| Compound | System | Functional | net upward shift of the iron atom 137.11 fs into the trajectory [angstrom] | net upward shift of the iron atom 170.74 fs into the trajectory [angstrom] |
|---|---|---|---|---|
| clean (100) surface of iron | recoil ejection of Fe from the surface, one recoil event of 5.865 eV, momentum normal to the surface and toward the vacuum, outermost Fe held to the surface by 9 Fe–Fe bonds, 0.65 nm² cell at 0 K | r2SCAN molecular dynamics | 3.57 | 4.01 |